First-principles data

r2SCAN meta-GGA predicts that PbInAu (space group P4_2/mmc, #131) has a formation energy of -0.16 eV/atom. r2SCAN+rVV10 gives KTaSe3 (space group Pnma) a volume of 27.4 Å³/atom. r2SCAN meta-GGA predicts that OsU2C3 (space group Immm, #71) has a magnetic moment of 0.00 μB/atom. DFT (PBE) gives cubic cesium hexaiodozirconate a volume of 48.2 Å³/atom. r2SCAN+rVV10 gives barium monoferrite (Fe2BaS4) a bulk modulus of 35 GPa. DD-r2SCANH gives NaSiBO4 (space group P6_3, #173) an excess of the least direct gap over the band gap by DD-r2SCANH of 0.02 eV. r2SCAN+U gives LiFeW2O8 (space group C2/c) a theoretical band gap of 2.77 eV. DFT (PBE) predicts that Heusler Ni2LiGe has a bulk modulus of 133 GPa. r2SCAN+U predicts that Mn3OF5 (space group C2/m, #12) has a largest atomic moment of 4.25 μB, a magnetisation of 0.00 T and a lead of parallel spins over the best other order of -13 meV per magnetic atom. r2SCAN+U predicts that OsFeBa2O6 (space group Fm-3m, #225) has a formation energy of -2.28 eV/atom. DFT (PBE) gives MgBe2F6 (space group C2) a magnetic moment of 0.00 μB/atom. r2SCAN+rVV10 predicts that NiCuS6 (space group P2_12_12, #18) has a volume of 16.9 Å³/atom.